Calculated properties

Mg2MoO4 [#91]; r2SCAN+U; highest magnetic moment on any atom: 1.08 Bohr magnetons; magnetic polarization J: 0.00 T; energy gain of the FM state over the most stable alternative spin configuration: -44 meV per magnetic atom
Sc2CoRu2Si [#63]; PBEsol; volumetric mass density: 7.15 g/cm3; formation energy with respect to competing phases: 46 meV atom⁻¹; DOS at the Fermi level: 1.05 per eV per atom
LiZrPt2 [#225]; r2SCAN; formation energy per atom: -0.95 eV/atom
MnHf29N40 [#8]; r2SCAN (remark: the magnetic order is undecided); total magnetic moment per atom: 0.04 μB per atom
CrNi2 [C2/m]; r2SCAN; highest magnetic moment on any atom: 2.54 Bohr magnetons; magnetic polarization J: 0.25 T; magnitude of the spin polarization at the Fermi level: 17 %; energy gain of the FM state over the most stable alternative spin configuration: -240 meV per magnetic atom
θ-copper dialuminide, (2 1 1)-oriented surface; PBEsol; surface energy: 1.34 J/m2
Ni2Fe3RhO8 [#12]; r2SCAN+U; shear modulus μ: 70 GPa; Young's modulus of elasticity: 188 GPa
SmBr3 (samarium(III) bromide) [#63]; r2SCAN+rVV10 (remark: 4f levels left out); calculated band gap: 3.03 eV
ZnP2O6 [Cc]; r2SCAN; total magnetic moment per atom: 0.00 μB per atom
CdIn2N2 [P63/mmc], (0001) surface; r2SCAN; surface energy: 1.31 J/m2
BaY2O4 (barium yttrium oxide) [#62]; r2SCAN; calculated band gap: 3.86 eV
Nb4PtZn2 [#65], (1 3 0)-oriented surface; r2SCAN; surface energy: 2.31 J/m2